Compound  Symmetry  Case  Functional  Remark  Net spin moment of the cell [μB]  Largest spin moment on one atom [μB]
Li<sub>2</sub>TlMnBr<sub>6</sub>  #2  neutral vacant bromine site (Va<sub>Br</sub>) (site 2 of 3), 30-atom simulation cell  DFT-r2SCAN  -  13  4.234
rock-salt ZnO  Fm-3m  Si substituting for Zn, 1 in 16  DFT-r2SCAN  doubtful: the moment doesn't fit the electron count, so bands are partly filled on this k-mesh  0.592  0.045
Ba3SrFe2O9  P-3m1  neutral Fe vacancy, 45-atom cell  DFT-r2SCAN  not the ground state  20  2.422
CaGa<sub>4</sub>O<sub>7</sub>  #15  titanium dopant on a gallium site (Ti<sub>Ga</sub>) (site 2 of 2), on 1 of 8 sublattice sites  SOGGA11  -  0.944  0.722
EuMg<sub>2</sub>H<sub>6</sub>  #123  neutral vacant hydrogen site (Va<sub>H</sub>) (14-fold site), 36-atom simulation cell  DFT-PBEsol  doubtful  28.64  6.657
MgCdHgTe<sub>3</sub>  #115  manganese dopant on a cadmium site (Mn<sub>Cd</sub>), on 1 of 4 sublattice sites  TASK  -  4.998  4.526
MnSe  #119  copper dopant on a manganese site (Cu<sub>Mn</sub>), on 1 of 16 sublattice sites  DFT-PBEsol  doubtful: the moment doesn't fit the electron count, so bands are partly filled on this k-mesh  4.224  3.996
BiNbO<sub>4</sub>  #2  cerium dopant on a niobium site (Ce<sub>Nb</sub>) (site 2 of 2), on 1 of 4 sublattice sites  N12  -  0.968  0.150